Task: estimate the AM05 result for the (101) surface plane of tetragonal ZrCo2Ni4 (I4/mmm, tetragonal) (slab thickness = 11.0 Å) (remark: doubtful: it includes the strain energy of another functional's geometry).
Answer: surface energy 2.93 J/m²

Q: What does HSEsol give for the (110) surface plane of orthorhombic Ni3Sn2Sb (Cmcm, orthorhombic) (slab thickness = 11.8 Å) (remark: doubtful: it includes the strain energy of another functional's geometry)?
A: The surface energy is 1.45 J/m².